[GGA-PBEsol] IrSn₂, thin film exposing the (311) face, about 8 Å thick, with Ge for the outermost Sn: vacuum work function = 4.7 eV
[mBEEF] AlGaLaZn₂ (100) (space group Imm2), 10.5 Å film: vacuum work function = 3.9 eV
[DFT-LDA] Hf3Ta2S2Se8 (space group Cm), sheet, 1 layer: vacuum work function = 5.5 eV
[r²SCAN] Au₃Pd₄, thin film exposing the (001) face, about 10 Å thick ({110} on the underlying cubic axes), with Pt for the outermost Pd: vacuum work function = 5.2 eV
[r²SCAN] CaScSe₂ (100) (space group P4/nmm), 4.0 Å film: vacuum work function = 2.5 eV
[GGA-PBEsol] Al₅Cu₂Ni₃ (100) (space group Cmmm), 6.1 Å film: vacuum work function = 4.7 eV
[SOGGA] ScRhCuSi2 (space group I-4m2), (100) surface, 3.8 Å film: vacuum work function = 4.4 eV
[DFT-LDA] Au₃Mn (100) (space group I4/mmm), 4.0 Å film: vacuum work function = 5.1 eV
[HSE] Co₃FePd₃ (100) (space group Imm2), 5.3 Å film: vacuum work function = 4.2 eV
[GGA-PBEsol] Ni₃Sn₂ (101̄1) (space group R3̄m), 8.8 Å film: vacuum work function = 4.5 eV
[r²SCAN] Ca3Ir2Ge4 (space group C2/m), (010) surface, 6.4 Å film: vacuum work function = 3.9 eV
[GGA-PBEsol] AlC₂V₄Zn (112̄0) (space group P6̄m2), 5.8 Å film: vacuum work function = 3.7 eV
[HISS] S₂Sc₃ (112̄0) (space group R3̄m), 7.1 Å film: vacuum work function = 3.0 eV
[GGA-PBEsol] ScMoC2 (space group P63/mmc), (11-20) surface, 6.2 Å film: vacuum work function = 3.7 eV
[HSE] Mo₂Si₆W (001) (space group Fmmm), 20.3 Å film: vacuum work function = 3.9 eV
[PBEsol+D3(BJ)] Mg5Zn4Al4 (space group I4/m), (101) surface, 7.6 Å film: vacuum work function = 3.9 eV